Cr on Y's site in YAG (Y3Al5O12) (space group Ia-3d) was studied in r²SCAN, where its Bader charge of the Cr atom (defect charge +2) equals 2.14 e, its Bader charge of the Cr atom (defect charge +1) equals 2.05 e, its Bader charge of the Cr atom (defect charge 0) equals 1.85 e and its Bader charge of the Cr atom (defect charge -1) equals 1.48 e.
The point defect $\mathrm{Cr_{i}}$ in Mg$_{3}$CdTe$_{4}$ (space group No. 215) (alloy with an ordered atomic arrangement) was studied in r²SCAN+rVV10, where its Bader charge of the Cr atom (defect charge +2) equals 0.87 e, its Bader charge of the Cr atom (defect charge +1) equals 0.60 e and its Bader charge of the Cr atom (defect charge 0) equals 0.65 e.
Within r²SCAN+rVV10, a top Cr atom (originally bonded to 5 F) carrying 2 CH3 (the surface has 2 F fewer) on CrF3(01-12) at its fivefold site (1.27 nm² cell) (remark: a state may be metastable) is found to have a Bader charge of the Cr atom of 1.76 e, a total Bader charge of the ligands of -0.64 e, an outward displacement of the Cr atom of 0.37 Å, a length of the Cr atom's shortest bond to the surface of 1.91 Å and a number of the Cr atom's remaining bonds to the surface of 4.